Calculated properties

SnHfS2Se2, ultrathin sheet, +1% uniaxial strain along a shortest lattice vector by HSEsol -> theoretical minimum direct band gap 1.014 eV
marcasite-type RuTe2, +1.2% uniaxial strain along [100] by GGA-PBE -> theoretical minimum direct band gap 0.980 eV